[HISS] low-density a-InGaZnO4 (4.75 g/cm³) with interstitial H (remark: a learned potential made the glass; not checked against measurements): standard deviation over samples of the transition level (+1/-1, between each charge's most stable site, counting only the hydride at -1) = 0.11 eV, standard deviation over samples of the transition level (+1/-1, between each charge's most stable site) = 0.13 eV